Computed values

| Crystal | System | Theory | Remark | Result |
|---|---|---|---|---|
| hydrogen interstitial defect in a-In-W-O, In/W = 5/1 | charge 0, with H bonded to In at 1.92 Å, In at 2.39 Å, and 1.92 Å from the nearest O | r²SCAN | a learned potential made the glass | net charge on H by Bader partitioning -0.13 e |
| interstitial Ir in amorphous WO3 | charge +3, Fermi level at mid-gap, mean over cells' lowest sites | r²SCAN | not checked against measurements; a learned potential made the glass; the glass settled further in some cells | incorporation energy with respect to bulk Ir -0.85 eV; solution energy relative to a free Ir atom -7.96 eV |